DFT results

According to ωB97M-V/SMD//B3LYP-D4, the scission of the Si-N bond of Si(NH2)2F-NHSiH3 (a Si3N4 model cluster) by OH⁻ in aqueous solution (6 additional explicit water molecules, 1 M etchant, associative mechanism) (remark: this method missed its lab check) has a Gibbs free energy of the reactant complex relative to the separated reactants at 25 °C of 27.0 kJ mol⁻¹, a Gibbs free energy difference ΔG at 25 °C of transition state 1 (Si-O formation accompanied by H transfer) with respect to the sum of the isolated reactants of 44.9 kJ mol⁻¹, a relative free energy ΔG of the adduct IM1 at 25 °C (separated reactants taken as zero) of -17.5 kJ mol⁻¹, a Gibbs free energy of the second transition state (H transfer) relative to the separated reactants at 25 °C of 18.4 kJ mol⁻¹, a second-intermediate free energy referenced to the free reactants (adduct, 25 °C) of 13.4 kJ mol⁻¹ and a Gibbs free energy change from the separated reactants to the product complex at 25 °C of -51.6 kJ mol⁻¹.
According to LC-ωPBE-D3(BJ)/SMD//B3LYP-D4, the aqueous cleavage of the Si-O bond of Si(OH)2F-OSiH3 (a cluster model of SiO2) by HF (1 further explicit water, etchant at 1 mol/L, associative path) (remark: this method missed its lab check) has a Gibbs free energy of the reactant complex relative to the separated reactants at 25 °C of 22.5 kJ mol⁻¹, a relative Gibbs free energy of TS1 (Si-F bond forming and 2 H transfers, 25 °C, separated reactants set to zero) of 59.6 kJ mol⁻¹, a relative free energy ΔG of the adduct IM1 at 25 °C (separated reactants taken as zero) of 20.8 kJ mol⁻¹, a G(TS2, 2 H transfers) − G(separated reactants) at 25 °C of 60.1 kJ mol⁻¹, a second-intermediate free energy referenced to the free reactants (adduct, 25 °C) of 37.3 kJ mol⁻¹ and a Gibbs free energy change from the separated reactants to the product complex at 25 °C of 16.2 kJ mol⁻¹.
According to LC-ωPBE-D3(BJ)/SMD//B3LYP-D4, HF-induced Si–C bond scission in Si(CH3)(OH)2–CH3 (low-k OSG cluster model) in water (3 additional explicit water molecules, 1 M etchant, dissociative pathway) (remark: this method missed its lab check) has a Gibbs free energy of the reactant complex relative to the separated reactants at 25 °C of 21.3 kJ mol⁻¹, a Gibbs energy of the first transition state relative to the separated reactants (Si-C breaks and 3 H transfers, 25 °C) of 167.7 kJ/mol, a Gibbs energy of the reaction intermediate referenced to the infinitely separated reactants (after bond scission, with no group in its place, 25 °C) of 125.3 kJ mol⁻¹ and a Gibbs free energy change from the separated reactants to the product complex at 25 °C of -89.9 kJ mol⁻¹.
According to ωB97M-V/C-PCM//B3LYP-D4, oxidation of Si(SiH3)2F-H at its Si-H bond by CH3C(O)OOH with added HF in aqueous solution (cluster model of Si) (extra explicit H2O: 3, etchant: 1 M and preassociated, oxidation: multistep) (remark: this method missed its lab check) has a Gibbs free energy of the reactant complex relative to the separated reactants at 25 °C of 23.9 kJ mol⁻¹, a G(adduct intermediate) − G(separated reactants) at 25 °C of 45.7 kJ mol⁻¹, a relative Gibbs free energy of transition state 2 vs. separated reactants, H–O bond forming, Si–H and O–O bonds breaking and 2 H transfers, at 25 °C of 107.9 kJ mol⁻¹ and a Gibbs free energy change from the separated reactants to the product complex at 25 °C of -421.1 kJ mol⁻¹.
At the r2SCAN-D4/SMD//B3LYP-D4 level, the aqueous cleavage of the Zr-O bond of ZrF3-OSi(OH)3 (a cluster model of a silicate of Zr) by HF with H3O⁺ (3 further explicit waters, etchant at 1 mol/L, its parts already together, a path on which the metal first binds the new group) (remark: this method missed its lab check; includes the metal's uptake of water; the metal may hold too few waters; forms with a further bridge, which can be much lower, were left out) shows a Gibbs free energy of the reactant complex relative to the separated reactants at 25 °C of -51.6 kJ mol⁻¹, a G_rel of the 1st TS (forming Zr–F bond, 25 °C, zero at separated reactants) of -18.0 kJ mol⁻¹, a ΔG(INT1) at 25 °C relative to separated reactants (scissile bond intact, incoming non-water ligand coordinated to the metal) of -22.2 kJ mol⁻¹, a Gibbs free energy of the second intermediate (bond intact, new non-water ligand on the metal) relative to the separated reactants at 25 °C of -65.2 kJ mol⁻¹, a free energy of the H-transfer transition state TS3 relative to the isolated reactants at 25 °C of -60.9 kJ mol⁻¹ and a G(INT3) − G(separated reactants) at 25 °C with the bond intact and a new non-water group bound to the metal of -62.3 kJ mol⁻¹.
According to LC-ωPBE-D3(BJ)/SMD//B3LYP-D4, acid hydrolysis of the Ge–O bond in the GeO2 cluster model Ge(OGeH3)2(OH)-OGeH3 by aqueous H3O⁺ (3 additional explicit water molecules, 1 M etchant, associative mechanism) (remark: this method missed its lab check; probably too high, as the hydronium must stay beside the bond) has a Gibbs free energy of the reactant complex relative to the separated reactants at 25 °C of 20.4 kJ mol⁻¹, a Gibbs free energy difference ΔG at 25 °C of transition state 1 (Ge-O formation accompanied by H transfer) with respect to the sum of the isolated reactants of 46.3 kJ mol⁻¹, a relative free energy ΔG of the adduct IM1 at 25 °C (separated reactants taken as zero) of 39.5 kJ mol⁻¹, a second-intermediate free energy referenced to the free reactants (adduct, 25 °C) of 40.9 kJ mol⁻¹, a relative Gibbs energy of intermediate 3 (adduct, 25 °C, separated reactants = 0) of 56.2 kJ mol⁻¹ and a ΔG for forming the fourth intermediate, an adduct, from the isolated reactants at 25 °C of 50.1 kJ mol⁻¹.
At the ωB97M-V/C-PCM//B3LYP-D4 level, Sn-O bond breaking by HF2⁻(aq) in SnO2 modeled as a Sn(OH)2F-OSn(OH)3 cluster (microsolvated by 3 extra waters, 1 mol/L etchant, metal binds the entering ligand first) (remark: this method missed its lab check; includes the metal's uptake of water; the metal may hold too few waters; forms with a further bridge, which can be much lower, were left out) shows a Gibbs free energy of the reactant complex relative to the separated reactants at 25 °C of -121.8 kJ mol⁻¹, a Gibbs free energy difference ΔG at 25 °C of transition state 1 (Sn-F formation accompanied by H transfer) with respect to the sum of the isolated reactants of -102.2 kJ mol⁻¹, a ΔG(INT1) at 25 °C relative to separated reactants (scissile bond intact, incoming non-water ligand coordinated to the metal) of -151.9 kJ mol⁻¹, a free energy of the Sn–F bond-forming/H-transfer transition state TS2 at 25 °C relative to the reactants at infinite separation of -112.6 kJ mol⁻¹, a Gibbs free energy of the second intermediate (bond intact, new non-water ligand on the metal) relative to the separated reactants at 25 °C of -190.1 kJ mol⁻¹ and a Gibbs energy of the third transition state relative to the separated reactants (Sn-O forms and Sn-O breaks, 25 °C) of -113.4 kJ/mol.
At the LC-ωPBE-D3(BJ)/SMD//B3LYP-D4 level, the aqueous cleavage of the Ta-O bond of TaO(OH)2-OTaO(OH)2 (a cluster model of Ta2O5) by OH⁻ (2 further explicit waters, etchant at 1 mol/L, hydrolysis) (remark: this method missed its lab check; includes the metal's uptake of water; the metal may hold too few waters; forms with a further bridge, which can be much lower, were left out) shows a Gibbs free energy of the reactant complex relative to the separated reactants at 25 °C of -119.8 kJ mol⁻¹ and a Gibbs free energy change from the separated reactants to the product complex at 25 °C of -71.9 kJ mol⁻¹.
At the r2SCAN-D4/SMD//B3LYP-D4 level, solution-phase Si–Cl scission by HF (halogen-etched silicon model cluster Si(SiH3)3–Cl, water as solvent) (6 additional explicit water molecules, 1 M etchant, associative mechanism) (remark: this method missed its lab check) shows a Gibbs free energy of the reactant complex relative to the separated reactants at 25 °C of 35.3 kJ mol⁻¹, a G(adduct intermediate) − G(separated reactants) at 25 °C of 8.0 kJ mol⁻¹ and a Gibbs free energy change from the separated reactants to the product complex at 25 °C of -10.0 kJ mol⁻¹.
According to LC-ωPBE-D3(BJ)/SMD//B3LYP-D4, acid hydrolysis of the Si-C bond of SiF3-CH2F by H3O⁺ in water (cluster model of an as-deposited or plasma-treated low-k film) (3 additional explicit water molecules, 1 M etchant, associative mechanism) (remark: this method missed its lab check; probably too high, as the hydronium must stay beside the bond) has a Gibbs free energy of the reactant complex relative to the separated reactants at 25 °C of 39.3 kJ mol⁻¹, a relative free energy ΔG of the adduct IM1 at 25 °C (separated reactants taken as zero) of 44.8 kJ mol⁻¹, a G(TS2, 2 H transfers) − G(separated reactants) at 25 °C of 51.1 kJ mol⁻¹, a second-intermediate free energy referenced to the free reactants (adduct, 25 °C) of 51.1 kJ mol⁻¹, a Gibbs energy of the third transition state relative to the separated reactants (Si-O forms, Si-C breaks and H transfer, 25 °C) of 169.4 kJ/mol and a Gibbs free energy change from the separated reactants to the product complex at 25 °C of -61.8 kJ mol⁻¹.
At the ωB97M-V/SMD//B3LYP-D4 level, the aqueous cleavage of the Ga-N bond of GaCl2(H2O)-NHGa(OH)2(H2O) (a cluster model of GaN) by HF with H3O⁺ (3 further explicit waters, etchant at 1 mol/L, its parts already together, a path on which the metal first binds the new group) (remark: this method missed its lab check; includes the metal's uptake of water; the metal may hold too few waters; forms with a further bridge, which can be much lower, were left out) shows a Gibbs free energy of the reactant complex relative to the separated reactants at 25 °C of -43.7 kJ mol⁻¹, a G_rel of the 1st TS (forming Ga–F bond, 25 °C, zero at separated reactants) of -31.9 kJ mol⁻¹, a Gibbs free energy of the intermediate (bond intact, new non-water ligand on the metal) relative to the separated reactants at 25 °C of -47.9 kJ mol⁻¹, a ΔG_TS2 relative to the free reactants (Ga-N breaking, T = 25 °C) of 15.7 kJ mol⁻¹ and a Gibbs free energy change from the separated reactants to the product complex at 25 °C of -75.0 kJ mol⁻¹.
According to ωB97M-V/SMD//B3LYP-D4, aqueous Ge–Ge hydrolysis of the germanium model cluster Ge(GeH3)(OH)2–GeH3 (+6 explicit H2O, pure H2O, direct, no adduct) (remark: this method missed its lab check) has a Gibbs free energy of the reactant complex relative to the separated reactants at 25 °C of 8.3 kJ mol⁻¹, a ΔG‡ relative to separated reactants at 25 °C (TS1: Ge–O forming, Ge–Ge breaking, H transfer) of 129.6 kJ mol⁻¹, a G(intermediate) − G(separated reactants) at 25 °C (bond broken, new group on the center) of 126.3 kJ mol⁻¹ and a Gibbs free energy change from the separated reactants to the product complex at 25 °C of 3.9 kJ mol⁻¹.
At the LC-ωPBE-D3(BJ)/SMD//B3LYP-D4 level, the reaction of H3PO4 with Si(OH)3–N(CH3)SiH3 (model compound for SiCN) that cleaves the Si–N linkage in aqueous solution (3 additional explicit water molecules, 1 M etchant, associative mechanism) (remark: this method missed its lab check) shows a Gibbs free energy of the reactant complex relative to the separated reactants at 25 °C of 9.6 kJ mol⁻¹, a G_rel of the 1st TS (forming Si–O bond, 25 °C, zero at separated reactants) of 32.9 kJ mol⁻¹, a G(adduct intermediate) − G(separated reactants) at 25 °C of -2.2 kJ mol⁻¹ and a Gibbs free energy change from the separated reactants to the product complex at 25 °C of -54.7 kJ mol⁻¹.
According to PBE0-D3(BJ)/SMD//B3LYP-D4, the reaction of HCl with AlCl2(H2O)–SbH2 (model compound for AlSb) that cleaves the Al–Sb linkage in aqueous solution (direct reaction with 1 M pre-associated etchant without forming an adduct, 3 extra explicit solvent waters) (remark: this method missed its lab check; includes the metal's uptake of water; the metal may hold too few waters) has a Gibbs free energy of the reactant complex relative to the separated reactants at 25 °C of 0.4 kJ mol⁻¹, a G(TS1) − G(separated reactants) for H transfer at 25 °C of 24.4 kJ mol⁻¹, a free energy of the intermediate with respect to the isolated reactants at 25 °C (bond unbroken, no new group on the metal center except water) of -51.6 kJ mol⁻¹, a ΔG‡_TS2 vs. infinitely separated reactants, Al-Cl formation with Al-Sb scission, 25 °C of 6.7 kJ mol⁻¹ and a Gibbs free energy change from the separated reactants to the product complex at 25 °C of -76.2 kJ mol⁻¹.
At the ωB97M-V/C-PCM//B3LYP-D4 level, breaking of the Si–O bond (Si(OH)2-O in ring Si(OH)2O(SiH2O)3, cluster model of SiO2) by H3PO4 and H3O⁺ in aqueous solution (3 additional explicit water molecules, 1 M preassociated etchant, associative pathway) (remark: this method missed its lab check) shows a Gibbs free energy of the reactant complex relative to the separated reactants at 25 °C of 41.2 kJ mol⁻¹, a Gibbs free energy difference ΔG at 25 °C of transition state 1 (Si-O formation accompanied by H transfer) with respect to the sum of the isolated reactants of 72.7 kJ mol⁻¹, a relative free energy ΔG of the adduct IM1 at 25 °C (separated reactants taken as zero) of 57.3 kJ mol⁻¹, a second-intermediate free energy referenced to the free reactants (adduct, 25 °C) of 66.4 kJ mol⁻¹, a G_rel of TS3 (breaking Si···O bond, 2 H transfers, zero at separated reactants, 25 °C) of 74.8 kJ mol⁻¹ and a Gibbs free energy change from the separated reactants to the product complex at 25 °C of 46.2 kJ mol⁻¹.
At the r2SCAN-D4/SMD//B3LYP-D4 level, the reaction of HF with WO2(OH)–OWO2OH (model compound for WO3) that cleaves the W–O linkage in aqueous solution (1 M etchant, no further explicit water, pathway beginning with the metal binding the incoming group) (remark: this method missed its lab check; includes the metal's uptake of water; the metal may hold too few waters; forms with a further bridge, which can be much lower, were left out) shows a Gibbs free energy of the reactant complex relative to the separated reactants at 25 °C of 1.9 kJ mol⁻¹, a Gibbs free energy difference ΔG at 25 °C of transition state 1 (W-F formation accompanied by H transfer) with respect to the sum of the isolated reactants of 6.6 kJ mol⁻¹, a Gibbs free energy of the intermediate (bond intact, new non-water ligand on the metal) relative to the separated reactants at 25 °C of -40.8 kJ mol⁻¹, a ΔG_TS2 relative to the free reactants (W-O breaking, T = 25 °C) of 3.1 kJ mol⁻¹ and a Gibbs free energy change from the separated reactants to the product complex at 25 °C of -4.3 kJ mol⁻¹.